Calculated properties

HSE06@PBE predicts that monoclinic WMo3S4Se4 in #6 (-3% biaxial strain in the (001) plane, other dimensions held) has a theoretical minimum direct energy gap of 1.396 eV.

DFT-r2SCAN predicts that rhombohedral CsKH6SnO6 in #146 has an atomic volume of 12 Å³ per atom.

MACE-MPA-0 (machine-learned potential) predicts that IrCoNiSi6 in P3m1 has an enthalpy of formation of -0.4 eV/atom.

DFT-r2SCAN gives cubic intermetallic TaZn3 in #221 an atomic volume of 15 Å³ per atom.